Simulation summary

Q: What does HSE06+BSE give for monoclinic AlGa$_2$AsO$_7$ (Cm, monoclinic)?
A: The index of refraction n at a wavelength of 589 nm accounting for electron-hole attraction is 1.845.

Q: What does HSE06+BSE give for cubic Fr$_2$BaSrF$_6$ (Fm$\bar{3}$m, cubic)?
A: The index of refraction n at a wavelength of 589 nm accounting for electron-hole attraction is 1.565.

Task: estimate the HSE06+BSE result for YAlO3 (P3m1) (-2% biaxial strain in the (0001) plane).
Answer: index of refraction n at a wavelength of 589 nm accounting for electron-hole attraction 2.000
Experimentally, unstrained YAlO3 (perovskite) has a refractive index of 1.94 (emission peak 347 nm).

Q: What does HSE06+BSE give for chalcopyrite zinc silicon nitride (+1% (001) biaxial strain)?
A: The index of refraction n at a wavelength of 589 nm accounting for electron-hole attraction is 2.342.
In experiments on ZnSiN2 (Pna21), the refractive index is 2.205 (film, at 676.4 nm, along c, TE max guided mode, assumed to be n_z).

Task: estimate the HSE06+BSE result for monoclinic barium indate (Ba$_2$In$_2$O$_5$) (C2/m, monoclinic).
Answer: index of refraction n at a wavelength of 589 nm accounting for electron-hole attraction 2.200

Q: What does HSE06+BSE give for cubic ordered Na$_{0.5}$K$_{0.5}$Br (Fm$\bar{3}$m, cubic)?
A: The index of refraction n at a wavelength of 589 nm accounting for electron-hole attraction is 1.971.

Task: estimate the HSE06+BSE result for γ-TaNO (+2.4% (100) biaxial strain).
Answer: index of refraction n at a wavelength of 589 nm accounting for electron-hole attraction 2.816

Task: estimate the G0W0+BSE result for cubic boron arsenide (uniaxial strain ∥ [001]: +2%, transverse dimensions constant).
Answer: index of refraction n at a wavelength of 589 nm accounting for electron-hole attraction 3.398
Experiment gives unstrained BAs (zincblende, F-43m) a refractive index of 3.29 (298 K).

Q: What does HSE06+BSE give for BeGeN2 (I-42d) (+2.4% biaxial strain in the (001) plane)?
A: The index of refraction n at a wavelength of 589 nm accounting for electron-hole attraction is 2.347.

Q: What does HSE06+BSE give for Ruddlesden-Popper Ba$_2$ZrO$_4$ (strained +2.25% in shear between [110] and [001])?
A: The index of refraction n at a wavelength of 589 nm accounting for electron-hole attraction is 2.168.

Task: estimate the HSE06+BSE result for Ba4ZrSnO8 (Cmmm).
Answer: index of refraction n at a wavelength of 589 nm accounting for electron-hole attraction 2.136

Q: What does HSE06+BSE give for Y2O2Se (P-3m1) (+2.4% biaxial strain in the (0001) plane)?
A: The index of refraction n at a wavelength of 589 nm accounting for electron-hole attraction is 2.346.